Simulation summary

Within RPBE, L12 NbRu3 is found to have a unit-cell edge length a of 3.9135 angstrom.
CO on unpassivated, bare W(110) (coverage 0.88 per nm², intact) was studied in RPBE (remark: the same calculation in r2SCAN+rVV10 missed its lab check), where its E_ad (negative values indicate attraction to the surface) equals -1.57 eV.
Within r2SCAN+rVV10, the perovskite phase of SrTiO3 ((111) film at +0.5% biaxial strain, space group Cc) (remark: not checked against measurements; its symmetry isn't settled) is found to have a deformation energy vs. the unstressed lattice of 3.0 meV per formula unit and an avg. in-plane stress (tensile +, compressive −) of 1.6 GPa.
Within optB88-vdW//rev-vdW-DF2, *CH2CHC(O)CHCCC + *O → *CH2CC(O)CHCCC + *OH on Ir(211) (remark: not checked against measurements) is found to have an energy of reaction with all species adsorbed separately of 0.37 eV.
Within RPBE, a surface Si vacancy on Si/Zr-terminated ZrSi(001) (CrB structure) (ideal cut) (remark: not checked against measurements; may depend on the cell's size; this ideal face wouldn't be stable in equilibrium) is found to have an effective formation energy for the stoichiometric composition of the bulk at 300 °C, relative to that bulk of 1.62 eV.
Within LAK ΔSCF on r2SCAN geometries, a Ga atom (neighbours O at 1.80, 1.85 and 1.90 Å; H at 1.60 Å; nearest metal In at 2.95 Å; 1.6 Å from the defect) at an O vacancy holding one H (charge -1; as H on metal; the missing O was bonded to 2 In and 1 Ga; nearest metals Ga at 2.1 Å, Ga at 2.3 Å, In at 2.6 Å, In at 2.8 Å and In at 3.5 Å) in a-InGaZnO4 (remark: not checked against measurements; a learned potential made the glass; it may ionize in a larger cell; metals trap two of the electrons, and in HSE06 such forms are almost never as stable as charge +1; without the cell's charged background, about 0.2 eV higher per unit of positive charge) is found to have a Ga 2p chemical shift in binding energy, referenced to the average of all Ga sites in the defect-free film of -0.21 eV.
An In atom (neighbours O at 2.13, 2.14, 2.14, 2.15, 2.21 and 2.42 Å; nearest metal Ga at 2.93 Å; 4.98 Å from the defect) at an O vacancy (charge +1; the missing O was bonded to 1 In and 2 Ga; nearest metals Ga at 1.7 Å, In at 1.9 Å, Ga at 2.5 Å, Ga at 3.3 Å and In at 3.4 Å) in amorphous In-Ga oxide (In:Ga = 1:1) was studied in r2SCAN (remark: not checked against measurements; a learned potential made the glass; this method's Ga and In couplings were 30 to 70% too small in two measured radicals; the isotropic part lacks core polarization; this form is never the stable one in HSE06), where its isotropic hyperfine parameter a for In-115 equals 56.0 MHz, its principal hyperfine parameter A_ii of ¹¹⁵In (smallest in magnitude) equals 54.0 MHz, its second-strongest principal hyperfine coupling to the indium-115 nucleus equals 54.3 MHz and its largest-magnitude principal value of the ¹¹⁵In hyperfine tensor equals 59.7 MHz.
The etch step *AlF + *NH + HF(g) + HF(g) → *AlF-F + *NH-H + HF(g) (HF splitting its H-F bond over AlF and NH, with a second HF as the proton's relay) on (10-10) face of AlN with one F adsorbed on each topmost Al site and one H on each topmost N site (0.93 nm² cell) was studied in rev-vdW-DF2//r2SCAN+rVV10 (remark: not checked against measurements), where its activation barrier relative to the adsorbed reactants equals 2.00 eV, its relative TS energy (separated reactants = 0) equals 1.10 eV and its reverse activation barrier with respect to the adsorbed final state equals 0.37 eV.